## Cs3RbTe2Cl8Br4 (space group P-4m2, tetragonal)
r2SCAN+SOC results
energy of mixing from Cs2TeCl4Br2 and Rb2TeCl4Br2 in the I4/mmm structure: 0.818 meV/atom